[MACE-MPA-0 (machine-learned potential)] γ-titanium aluminide (P4/mmm, #123): ΔH_mix from the Fm-3m end members Al and Ti = -442.1 meV atom⁻¹